Np2O(PO4)2 (Cmce, #64) was studied in r2SCAN, where its Nv at 300 K equals 9.9e+20 cm^-3, its ΔE to next VB (same spin) equals 0.00 eV and its energy separation between the spin-up and spin-down valence-band maxima equals 1.98 eV.